Au2BiPd2(100) slab [P4/mbm], 3.6 Å film / hybrid DFT (HSE06) (remark: doubtful) / density of states within about 0.2 eV of the Fermi energy 0.374 states/eV per atom
Ag2IrY3 [P-3m1] / DFT (r2SCAN) / length of lattice vector a 4.994 Å / cell length c 6.177 Å / ρ_calc 8.396 g/cm³ / mean nearest-neighbour distance 3.024 Å / minimum distance between any two atoms 3.022 Å
PtTi3 [Pm-3n], As atom occupying a Ti lattice site, 1 in 24 / DFT (r2SCAN) / length of lattice vector a 5.021 Å / ⟨dNN⟩ (dopant site, 14-fold coordination) 2.935 Å / relative change in mean atomic volume -0.110 %
Mg6O8VZn [P4/mmm], neutral missing O atom (next to 5 Mg and 1 V), 32-atom cell / hybrid DFT (HSE06) / average outward displacement of the defect's nearest neighbors -0.003 Å / maximum host-atom displacement Δr_max 0.100 Å
CaYPt2 [P4/mmm], neutral Ca-on-Y antisite, 32-atom cell / r2SCAN+SOC / density of states within about 0.4 eV of the Fermi energy 0.404 states/eV per atom
AsIn3SSe2(100) slab [Pmn2_1], 8.2 Å film / r2SCAN+D3(BJ)-ATM / E_vac − E_VBM 5.80 eV
ZrSnSSe3 [Pmn21], sheet, 1 layer / rev-vdW-DF2 / formation energy -0.79 eV/atom
ordered Zr0.5Ti0.5F3 [R-3m], Hf atom occupying a Zr lattice site, 1 in 4 / EV93 / density of states within about 0.4 eV of the Fermi energy 0.479 states/eV per atom / net magnetic moment of the simulation cell (spin only) 0.000 μB / largest on-site spin moment 1.508 μB
ordered In0.75Al0.25P0.75As0.25 [Pmm2], neutral missing As atom, 32-atom cell / DFT (r2SCAN) / net magnetic moment of the simulation cell (spin only) 1 μB / largest on-site spin moment 0.065 μB
Hf4FeSi [P4/mcc], (101) surface, 4.1 Å film / hybrid DFT (HSE06) (remark: doubtful: it includes the strain energy of another functional's geometry) / E_surf 2.01 J m⁻²
CsK2InCl6 [R3], neutral In interstitial, 40-atom cell / TASK / net magnetic moment of the simulation cell (spin only) 1 μB / largest on-site spin moment 0.472 μB
Ir4Ru5(100) slab [I4/mmm], 12.1 Å film / DFT (LDA) / work function 4.49 eV
Br4Cl2NiRb2(101) slab [I4/mmm], 17.3 Å film / hybrid DFT (HSE06) / theoretical direct gap Eg,dir 1.172 eV
ordered In0.5Ga0.5P0.25Sb0.75 [R-3m], neutral antisite Ga on the Sb sublattice (next to 6 Ga), 32-atom cell / DFT-PBEsol / density of states within about 0.4 eV of the Fermi energy 0.453 states/eV per atom
geikielite (MgTiO3) [R-3], (10-11) surface, 8.3 Å film / DFT-PBEsol / E_vac − E_VBM 6.16 eV
S4Se4TaW3 [Imm2], neutral missing W atom (next to 4 S and 2 Se), 24-atom cell, from the pure elements / HSE06+D3(BJ) (remark: doubtful: it includes the strain energy of another functional's geometry) / formation enthalpy 5.06 eV